Calculated properties

When wurtzite AlN with As on 2.08% of the anion sites (stress-free, Al48N47As cell) is calculated with r2SCAN+rVV10, the longitudinal sound speed along c at open circuit is 10.96 km/s.